Calculated properties

- Al9FeLa [P63/mmc]: DFT (r2SCAN) CIE L* 85, CIELAB red-green coordinate a* -2, b* value 1, CIELAB chroma C* 2
- Fe2Mo2Y [I4/mmm]: DFT (r2SCAN) CIE L* 81, CIELAB red-green coordinate a* -3, b* value -2, CIELAB chroma C* 4
- Al4Pt3Ca2Si [P-4m2]: DFT (r2SCAN) CIE L* 86, CIELAB red-green coordinate a* -8, b* value 6, CIELAB chroma C* 10
- NiMgCa [Pnma]: DFT (r2SCAN) CIE L* 84, CIELAB red-green coordinate a* 0.00, b* value 0.00, CIELAB chroma C* 0.00
- SnInY2 [Amm2]: DFT (r2SCAN) CIE L* 71, CIELAB red-green coordinate a* 0.00, b* value 2, CIELAB chroma C* 2
- PtRhNi2 [I4/mmm]: DFT (r2SCAN) CIE L* 88, CIELAB red-green coordinate a* 1, b* value 2, CIELAB chroma C* 2
- GaZnAu2Ca [I-4m2]: DFT (r2SCAN) CIE L* 89, CIELAB red-green coordinate a* 1, b* value 5, CIELAB chroma C* 5
- Ta2AgS4 [P-3m1]: r2SCAN+rVV10 CIE L* 63, CIELAB red-green coordinate a* -2, b* value -5, CIELAB chroma C* 6
- NiZr3Y3Te2 [P-62m]: DFT (r2SCAN) CIE L* 72, CIELAB red-green coordinate a* 8, b* value 0.00, CIELAB chroma C* 8
- Ca3Ir2C [C2/c]: DFT (r2SCAN) CIE L* 71, CIELAB red-green coordinate a* 1, b* value 4, CIELAB chroma C* 4
- Rh2Y7Se2 [Imm2]: DFT (r2SCAN) CIE L* 69, CIELAB red-green coordinate a* 5, b* value 4, CIELAB chroma C* 7
- Al3Ni4Mg [R-3m]: DFT (r2SCAN) CIE L* 69, CIELAB red-green coordinate a* 7, b* value -9, CIELAB chroma C* 11